At the HSE06 level, LiCuF5 (C2/c) shows a max abs(m) in Cu atomic spheres of 0.58 μ_B. At the r2SCAN shifted to the HSE06 gap level, NaInHfF6 (P-31c) shows a direct optical absorption onset E_onset at 1 μm⁻¹ of 5.32 eV, a theoretical blueshift of the absorption onset from the bandgap of 0.01 eV, a direct optical absorption onset E_onset at 10 μm⁻¹ of 5.61 eV, a coefficient of direct absorption for 589 nm light of 0.00 per μm and a photovoltaic efficiency limit of a 0.5 μm film from direct optical transitions of 0.0 %. At the r2SCAN level, Na4Np3TiS8 (R-3m) shows a Np 6d partial density of states at the Fermi level per eV per Np atom of 0.018, a Np 5f partial density of states at the Fermi level per eV per Np atom of 0.13, a Ti 3d partial density of states at the Fermi level per eV per Ti atom of 0.29 and a S 3p partial density of states at the Fermi level per eV per S atom of 0.014. At the r2SCAN+rVV10 level, K2PbUTe4 (P2/m) shows a dNN(U–Te) of 3.03 angstrom, a dNN(Pb–Te) of 3.23 angstrom and a dNN(K–Te) of 3.43 angstrom. At the r2SCAN level, Y3BS2 (Fddd) shows a stiffness matrix element C11 of 169 GPa, a stiffness matrix element C12 of 34.0 GPa, a stiffness matrix element C13 of 63.2 GPa, a stiffness matrix element C22 of 198 GPa, a stiffness matrix element C23 of 30.6 GPa and a stiffness matrix element C33 of 169 GPa. According to r2SCAN+U, SrCaFe2O5 (Pna21) has a mean atomic volume of 13.0 Å^3/atom. At the r2SCAN+rVV10 level, C7H10NO6P (P-1) shows a number of electrons in occupied 2p states per O atom of 4.9, a band center ε_2p − E_VBM of occupied O states of -3.15 eV, a number of electrons in occupied 2p states per N atom of 3.9 and a band center ε_2p − E_VBM of occupied N states of -6.90 eV. At the r2SCAN level, VRu2Be (P4/mmm) shows a mean V Bader volume of 8.7 Å^3, a mean Ru Bader volume of 18.5 Å^3 and a mean Be Bader volume of 2.5 Å^3. According to r2SCAN, CaPtZn11 (C2/m) has an intraband plasma frequency of 5.40 eV, a √⟨v_F²⟩ of 7.45 ×10⁵ m/s, a product of electrical resistivity ρ and carrier mean free path λ of 13.5 ×10⁻¹⁶ Ω m², a minimum unscreened plasma frequency of 4.71 eV, a maximum plasma frequency of 6.15 eV and a resistivity–mean free path product along the best axis of 11.0 ×10⁻¹⁶ Ω m². According to r2SCAN, Sr2Ga3Al (Fmmm) has a worst-axis resistivity scaling figure of merit ρ0 × λ of 38.5 ×10⁻¹⁶ Ω m². According to r2SCAN, LaScNi2 (R-3m) has an intraband plasma frequency of 3.90 eV, a √⟨v_F²⟩ of 3.87 ×10⁵ m/s, a product of electrical resistivity ρ and carrier mean free path λ of 13.0 ×10⁻¹⁶ Ω m², a minimum unscreened plasma frequency of 3.37 eV, a maximum plasma frequency of 4.14 eV and a resistivity–mean free path product along the best axis of 11.8 ×10⁻¹⁶ Ω m². According to r2SCAN+rVV10, C16H14F2O3S (P1) has a hole effective mass along a direction 16° from [10−1] of 43 m_0 and a hole mass 21° off the bc-plane normal of 49 m_0.